Calculated properties

Task: estimate the r2SCAN+rVV10 result for tetragonal LiGdHg2Cd12S16 in I-42m, #121 (remark: the magnetic order is undecided).
Answer: net magnetization 0.2 μB per atom